{"formula": "β-phase Si3N4(0001) at coverages of 6.0 NH2 nm⁻² and 6.0 NH nm⁻²", "case": "reaction N-AlEt2* + NH3 + NH3 → N-AlEt(NH2)* + C2H6 + NH3 (co-reactant's ligand exchange; following N-H* + AlEt3 → N-AlEt2* + C2H6; the grafted Al is bonded to one N and two NH2 of the surface), periodic cell with a 1.50 nm² cross section", "xc": "RPBE//r²SCAN+rVV10", "remark": "r2SCAN+rVV10 missed its lab check on barriers", "E(TS) − E(separated reactants) [eV]": 0.30, "E_a,rev (from adsorbed products) [eV]": 1.48}
{"formula": "MgSiO3 with an amorphous structure", "case": "reaction Mg-O + NH3 → Mg-NH2 + H-O of one molecule with one Mg-O bond, one 1.97 Å bond, chosen for its low-lying saddle point, between the attacked Mg (bonded to 4 O) and the leaving O (bonded to 1 Si and 2 Mg, at 91° and 141° to the bond)", "xc": "PBE0-D3(BJ) on r²SCAN+rVV10 geometries", "remark": "barely checked against measurements; a learned potential made the glass; other bonds change too; probably about 0.2 eV too low, to judge by coupled cluster on molecules; the search is unsure in glasses with a metal; the attacked bond doesn't fully break", "energy of the transition state with respect to the separated reactants (free molecule and glass) [eV]": 0.40, "activation energy relative to the molecule's lowest-energy state next to the bond [eV]": 1.45}
{"formula": "amorphous SiO2 with 1.4 free OH per nm²", "case": "ligand transfer O* + SF4 → O-SF3* + F*, which hands F to a top Si atom (originally bonded to 4 O), 1.45 nm² cell", "xc": "ωB97M-V//r²SCAN+rVV10", "remark": "not checked against measurements; one patch of a glass that a learned potential made; the site is in a strained three-membered ring; the surface is metastable, as it has a lower form", "energy of the TS referenced to the separated reactants [eV]": 0.08}
{"formula": "organosilicate glass (SiCOH) with 25% of the bridging O atoms replaced by CH2 (Si32C16O48H32 supercell)", "case": "reaction Si-O + H2S → Si-SH + H-O of one molecule with one Si-O bond, for one 1.62 Å Si–O bond selected for low product energy, attacked Si coordinated by 4 O, leaving O by 2 Si, Si–O–Si angle 131°", "xc": "r²SCAN+rVV10", "remark": "barely checked against measurements; the glass is a bond-switching model; probably about 0.2 eV too low, to judge by coupled cluster on molecules", "energy of the transition state with respect to the separated reactants (free molecule and glass) [eV]": 2.35, "activation energy relative to the molecule's lowest-energy state next to the bond [eV]": 2.79}